Simulation summary

gaseous SbEtCl2, name: dichloro(ethyl)antimony / G0W0@ωB97X-D3(BJ)//ωB97X-D3(BJ) (remark: not checked against measurements) / binding energy of occupied level 8 counted down from the HOMO, degenerate levels counted once 13.7 eV / binding energy of occupied level 9 counted down from the HOMO, degenerate levels counted once 14.9 eV / binding energy of occupied level 10 counted down from the HOMO, degenerate levels counted once 15.9 eV / binding energy of occupied level 11 counted down from the HOMO, degenerate levels counted once 17.7 eV / binding energy of occupied level 12 counted down from the HOMO, degenerate levels counted once 20.9 eV / binding energy of occupied level 13 counted down from the HOMO, degenerate levels counted once 24.4 eV